## diamond cubic Si, Al at a substitutional site neighboring Ni in an interstitial position, charge 0, spin 1/2, about Cs symmetry, nucleus: Si with 4 Si at 2.34 to 2.36 Å, 4.48 Å from the atom with the most spin, mean of 2 alike
r2SCAN on HSE06 geometries results
spin-up minus spin-down electron count in the atom's Voronoi cell: 0.018 electrons